Computed values

AuGaLaZn₂ (space group I4mm, no. 107) was studied in PBEsol+D3 (remark: doubtful: it includes the strain energy of another functional's geometry), where its formation enthalpy equals -0.55 eV per atom.
NiPd (space group R-3m, no. 166) was studied in PET-OMat-S (machine-learned potential), where its formation enthalpy equals 0.05 eV per atom.
Pd₅SiSn (space group P4/mmm, no. 123) was studied in vdW-DF, where its formation enthalpy equals -0.49 eV per atom.
Within hybrid DFT (HSE06), AsGaIn₃P₃ (space group Cm, no. 8) is found to have a formation enthalpy of -0.36 eV per atom.